We ran r2SCAN on a pair made of H in an interstitial position and a Sr dopant on a La site (H_i–Sr_La) in A-La2O3 (charge 0, C1 symmetry, local vibrational mode: the highest of 3, mainly a stretch of O-H) and found that its proportion of the vibrational mode's kinetic energy localised on the hydrogen of the defect is 0.94, its modal KE fraction (O neighbour, 0.97 Å from defect H) is 0.06 and its inclination to the c axis of the motion of the hydrogen atom in the defect is 35 °.
We ran RPBE//rev-vdW-DF2 on the reaction Ni(CO)* → Ni* + CO* on Ni-terminated δ-Ni2Si(100) (axes b < a < c) precovered with 15.3 Si per nm² (in-plane cell area 1.05 nm²) (remark: the surface itself rearranges; the barrier may be far too high, as the path may not begin at the reactant's lowest pose; the top lies below the separated reactants or products) and found that its reverse activation energy relative to the separately adsorbed products is -0.05 eV.
We ran r2SCAN+rVV10 on the reaction S-S + HBr → S-Br + H-S of one molecule with one S-S bond in GeS2 glass (at one 2.06 Å bond picked for a low product, with the attacked S bonded to 1 S and 1 Ge, and the leaving S to 1 S and 1 Ge at an angle of 114° to the bond) (remark: a learned potential made the glass) and found that its zero-point vibrational energy correction for the pre-reactive complex with respect to the separated molecule and glass is 0.02 eV, its ΔZPE‡ relative to the separated gas molecule and glass host is 0.07 eV and its ZPE-corrected minus uncorrected reaction energy (both measured from the free gas and the empty glass) is 0.07 eV.
When monoclinic HfO2 (100) twin boundary, Zr on Hf site (charge state 0, one solute atom per 1.10 nm²) is calculated with r2SCAN (remark: not checked against measurements), the minimum segregation energy over all sites, relative to a substitutional site in bulk HfO2 (negative if bound) is 0.00 eV.